Compound  Space group  Case  Functional  Remark  Result  measured
ordered Ga0.5Al0.5Sb  R3m, No. 160  -1.2% biaxial strain in the (0001) plane  LDA  -  calculated Eg^dir 0.271 eV  -
NbMoRu6  P4/mmm, No. 123  +3% biaxial strain in the (001) plane  PW91  -  average DOS within approximately ±0.2 eV of the Fermi level 1.108 states/eV per atom; energy difference ΔE with respect to the unstrained lattice 29.12 meV/atom; average in-plane stress (tensile positive) 10.03 GPa  -
platinum disulfide  P-3m1, No. 164  +0.8% uniaxial strain along [1-100]  PET-MAD-S 1.6+D3(BJ) (machine-learned potential)  doubtful: it relaxed to a cell whose proportions differ from the given one's by over 8%  lowest ω_opt(Γ) (< 0 if imaginary) 302.7 1/cm  -
SrSnS3  Pnma, No. 62  +4.5% uniaxial strain along [100]  PBE+D3(BJ)  -  hole effective mass (harmonic mean over directions) 0.848 m0; energy difference ΔE with respect to the unstrained lattice 6.752 meV/atom; stress along the uniaxial loading direction (positive for tension) 1.948 GPa  -
Cs2NaBr3  P-3m1  -  GGA-PBEsol  -  static relative permittivity 6.9  -
paraelectric SnPS3  -  +1.5% biaxial strain in the (001) plane, other dimensions held  PET-OMat-S (machine-learned potential)  -  energy difference ΔE with respect to the unstrained lattice 1.521 meV/atom; average in-plane stress (tensile positive) 0.620 GPa  -
ScYO3  Cm, No. 8  -  MACE-MPA-0 (machine-learned potential)  -  E_f -3.58 eV per atom  -
CsTlHfF6  P3m1, No. 156  -  WC  -  volume per atom 17.5 Å³ per atom  -
SnSi11  P3m1  -  SevenNet-l3i5 (machine-learned potential)  -  stiffness matrix element C44 37.09 GPa; VRH Poisson's ratio 0.281; hardness (Vickers, empirical estimate) 6.253 GPa; polycrystalline longitudinal elastic wave velocity vl 7.035 km/s; polycrystalline shear wave velocity 3.881 km/s; Debye temperature (elastic) 462.9 K  -
fluorite-type nickel disilicide  -  at 8 GPa  GGA-PBEsol  -  average DOS within approximately ±0.2 eV of the Fermi level 0.292 states/eV per atom; average Fermi velocity 6.273 10⁵ m/s  -
V3B2  P4/mbm, No. 127  -  BLYP  -  average DOS within approximately ±0.2 eV of the Fermi level 0.361 states/eV per atom  -
SbAuS3  R3c, No. 161  at 0.5 GPa  r²SCAN+D4  -  DOS at EF 0.411 states/eV per atom  -
copper indium oxide  R3m, No. 160  -  GGA-PBE  -  average DOS within approximately ±0.2 eV of the Fermi level 0.403 states/eV per atom; average Fermi velocity 1.832 10⁵ m/s  -
ordered InTe0.5S0.5  Fmmm, No. 69  -1.6% uniaxial strain along [001]  AM05  -  calculated Eg 0.00 eV  -
ordered Ge0.25Si0.75  R3m, No. 160  +2.4% biaxial strain in the (0001) plane, other dimensions held  GGA-PBEsol  -  average in-plane stress (tensile positive) 4.793 GPa  -
CdPbS2  P4/mmm  at 6 GPa  GGA-PBE  without LO-TO splitting  highest optical phonon frequency at Γ 216 1/cm  -
Co2Cu  I4/mcm, No. 140  at 3 GPa  GGA-PBE  -  volume per atom 11.7 Å³ per atom  -
cubic perovskite barium titanate  -  -  LDA  doubtful  hole effective mass (harmonic mean over directions) 1.088 m0  -
Ba2FeAl6O12  R-3, No. 148  -  PBE+U  -  net magnetic moment μ 0.19 Bohr magnetons per atom  -
Ca2P  R-3m  -0.5% biaxial strain in the (0001) plane  LDA  -  volume per atom 32.3 Å³ per atom  -
C15 yttrium dialuminide  -  -  MACE-MPA-0 (machine-learned potential)  -  lowest ω_opt(Γ) (< 0 if imaginary) 113.9 1/cm  -
lithium nitrate  R-3c, No. 167  -  GGA-PBE  -  volume per atom 10.0 Å³ per atom  -
orthorhombic silicon diselenide  -  -  HSE06@PBE  -  calculated Eg 2.60 eV  SiSe2 (phase not stated): band gap = 2.4 eV
B1 lithium fluoride  -  -  GGA-PBE  -  calculated Eg^dir 9.881 eV  band gap = 13.6 eV (direct)